Task: estimate the LAK on r²SCAN geometries result for a Zn atom (bonded to 4 O at 1.93 to 2.02 Å) (the higher in coupling of 2 such) in low-density non-crystalline InGaZnO4 (mass density 5.24 g/cm³) (defect-free quenched configuration #8) (remark: such values missed their lab check; a learned potential made the glass).
Answer: zinc-67 quadrupolar coupling C_Q -17.1 MHz